DFT results

LAK on r²SCAN geometries gives an In atom (neighbours O at 2.05, 2.12, 2.18, 2.29, 2.31 and 2.54 Å; nearest metal In at 3.23 Å; 4.47 Å from the defect) at an O vacancy (charge +1; the missing O was bonded to 4 In; nearest metals In at 1.7 Å, In at 2.4 Å, In at 2.5 Å, In at 2.8 Å and Zn at 3.6 Å) in a-InZnO (In:Zn = 2:1) (remark: not checked against measurements; a learned potential made the glass; it may ionize in a larger cell; the isotropic part lacks core polarization; this form is never the stable one in HSE06) an isotropic ¹¹⁵In HFCC of 44.6 MHz, a smallest-magnitude principal value of the ¹¹⁵In hyperfine tensor of 43.3 MHz, an intermediate-magnitude principal value of the ¹¹⁵In hyperfine tensor of 43.7 MHz and a strongest principal hyperfine coupling to the indium-115 nucleus of 46.8 MHz.
CCSD(T)//ωB97X-D3(BJ) predicts that the gas-phase ion-pair formation e⁻ + Te(iPr)F → TeF⁻ + iPr⁺ + e⁻ (remark: not checked against measurements) has a thermochemical threshold at 0 K of 7.47 eV.
PBEsol + dilute-defect thermodynamics predicts that the V_Si defect in orthorhombic PdSi (Pnma, no. 62) (remark: the same calculation in r2SCAN missed its lab check on diffusion in compounds) has an E_f^eff (300 °C, stoichiometric) of 0.95 eV, an E_f^eff (300 °C, 0.2 at.% excess Pd) of 0.14 eV and an E_f^eff (300 °C, 0.2 at.% excess Si) of 1.77 eV.
r²SCAN+rVV10 predicts that Ca/Si co-substituted wurtzite AlN with cation-site fractions of 12.5% Ca and 12.5% Si (0 GPa, Al36Ca6Si6N48 quasirandom supercell, single configuration) has an average effective coordination number of N of 3.5 and an average bond length l_av of N of 1.876 angstrom.
PBEsol + Landauer transport predicts that H_i at the Σ5 (210)[001] STGB in NiAl (CsCl type) (solute coverage of 2.73 nm⁻²) (remark: the same calculation in r2SCAN missed its lab check on pure metals' clean boundaries; may not be converged) has a Δγ_GB (specific resistance change from the clean GB) of 0.042 fΩ m², a RA of 0.825 fΩ m², an electron reflection coefficient R (mean) of 45.7 % and a Landauer conductance per unit area of 0.5547 ×10¹⁵ S/m².
r²SCAN+rVV10 gives a perovskite cell of 8 SrTiO3 units with 7 of its titanium atoms replaced by tin (space group P-1, single quasi-random configuration, relaxed stress-free cell) (remark: not checked against measurements) a relative contribution of O orbitals to the VB edge of 0.96, an O contribution to the conduction band minimum of 0.48 and a Sn contribution to the conduction band minimum of 0.45.
HSE06 ΔSCF on r²SCAN+rVV10 geometries predicts that a C atom (in C6H10; bonded to 2 C, and to Si of the surface) of reacted 3-hexyne (inserted into a surface Si-N bond) on amorphous Si3N4 (NH2: 4.3 nm⁻², NH: 4.3 nm⁻²) (adsorbate coverage of 0.86 per nm²) (remark: its lab check passed, but had no case like this; one small patch, and a learned potential made the glass; the surface is metastable, as it has a lower form; other products may be lower) has a C 1s core-level binding energy (CLBE, from the surface's pre-adsorption vacuum level, aligned to one measured peak) of 287.04 eV.
DFT-PBEsol gives calcium-doped HfO2 in the polar Pca2_1 phase, Ca on 3.12% of cation sites with compensating V_O on 1.56% of O sites (0 GPa, Hf31CaO63 quasirandom supercell, single configuration) an orientationally averaged static dielectric constant, clamped cell of 22.2, a static dielectric constant for E ∥ a (long axis), clamped cell of 19.9, an ε_22^S (static) of 23.9 and a static k value along the polar c axis at fixed strain of 22.7.